* Mn impurity at the hcp Ru (10-12)[1-210] symmetric tilt GB, substitutional at Ru site, 2.92 solute atoms/nm²: r2SCAN shortest manganese-ruthenium distance 2.50 angstrom, QTAIM (Bader) atomic charge of the Mn solute 0.64 e, solute-induced expansion normal to the boundary (relative to the clean boundary) -0.05 angstrom